First-principles data

Within HSE06, the neutral point defect N$_\text{i}$ in ScCu$_4$Al in No. 216 (vs. pure elements, 24 atoms/cell) (remark: doubtful: it includes the strain energy of another functional's geometry) is found to have a formation energy of 0.68 eV.